Calculated properties

[r2SCAN meta-GGA] monoclinic InBiS2 (space group P21/m), (100) facet, 12.5 Å film: work function Φ = 4.54 eV
[r2SCAN meta-GGA] tetragonal Zr2NbSi2 (space group P4/mbm), (101) facet, 11.4 Å film: work function Φ = 3.61 eV
[r2SCAN meta-GGA] hexagonal PrCd2 (space group P6/mmm), (10-10) facet, 8.8 Å film: work function Φ = 4.17 eV
[SG4] monoclinic Nb4Ru5Ni (space group C2/m), (110) facet, 8.0 Å film: work function Φ = 4.05 eV
[BEEF-vdW] trigonal BaLaPd2Ga2 (space group P-3m1), (11-20) facet, 4.5 Å film: work function Φ = 3.31 eV
[DFT (PBEsol)] TaSSe, atomically thin sheet (remark: doubtful): work function Φ = 5.74 eV
[HSE06 hybrid DFT] PdAuIn2 (space group Fm-3m), (110) surface, 9.4 Å film: work function Φ = 4.39 eV
[HSE06 hybrid DFT] rhombohedral V2CS (space group R-3m), (11-20) facet, 4.6 Å film: work function Φ = 4.19 eV
[r2SCAN meta-GGA] triclinic Ag13In2 (space group P-1), (110) facet, 7.8 Å film: work function Φ = 4.17 eV
[AM05] HfZrS2Te2, neutral Hf-on-Te antisite (next to 1 Hf and 2 Zr) in a sheet, 36-atom cell (remark: doubtful): work function Φ = 4.49 eV
[r2SCAN meta-GGA] ordered Zr0.25Ti0.75Te2, atomically thin sheet: work function Φ = 4.99 eV
[mBEEF] ScHf3Pt2, (110) thin film, about 8 Å thick (on the ordered crystal's own axes): work function Φ = 3.34 eV